| crystal | symmetry | case | functional | result |
|---|---|---|---|---|
| Ca₅MgZn₈O₂N₈ | R3̄m | gap: own, wavelength: 193, period: 100, width: 30, height: 150 | Meep, on r2SCAN | wire-grid extinction ratio (ER) at λ = 193 nm 36.8 dB; WGP transmittance at 193 nm 29 % |
| CdGa4P4S | R3m | temperature: 300 | r²SCAN | phonon thermal conductivity along the c axis at room temperature from r2SCAN Boltzmann transport calculations 11.11 W/(m·K) |
| ZnCoS2 | I-42d | - | HSE06 | calculated energy gap 3.18 eV |
| Ta₃B₂ | P4/mbm | (111) facet | r²SCAN | surface energy σ 3.47 J m-2 |
| NaAlO₂ (sodium aluminum dioxide) | P2₁/c | - | PBEsol | ε(0) 6.6 |
| Li2MgNb4O8 | P2/m | - | r²SCAN | bulk modulus 171 GPa |
| Sc3TaC2N2 | R-3m | - | r²SCAN | ρ 6.61 g/cm3; energy relative to competing phases 11 meV/atom; cohesive energy per atom 7.08 eV atom⁻¹; D(E_F) 0.10 per eV per atom |
| TiTc₂Te | Fm3̄m | - | r²SCAN | V/N 15.5 Å^3/atom |
| FeSi-type OsSi | P213 | - | r²SCAN | bulk modulus 224 GPa |
| Ba₂InUS₆ | P2₁/c | - | r2SCANh | largest site-resolved magnetic moment 1.19 Bohr magnetons; magnetisation μ_0M 0.00 T; lowest energy among non-FM spin configurations, referenced to FM -5 meV per magnetic atom |
| BeAl2C2 | R3m | carriers: electrons | a model fitted to full electron-phonon transport (PBEsol, on bands fitted to HSE06's) | maximum n-type power factor 50 μW/(cm K²) |
| TaF₃ (tantalum(III) fluoride) | Pm3̄m | - | LDA | V/N 16.5 Å^3/atom |